DFT results

crystal & symmetry & system & functional & ω at 50% κ$_{ph}$ accumulation [1/cm] & ω at 90% κ$_{ph}$ accumulation [1/cm] \\
\hline
Ba2SnS3F2 & Pnma & at 600 K & r2SCAN & 37 & 92 \\
barium iodate (Ba(IO$_{3}$)$_{2}$) & C2/c & T = 300 K & r2SCAN & 37 & 151 \\
Pd$_{2}$Ta & Immm & T = 600 K & r2SCAN & 89 & 147 \\
HfSeS & P21/m & at 600 K & r2SCAN+rVV10 & 41 & 104 \\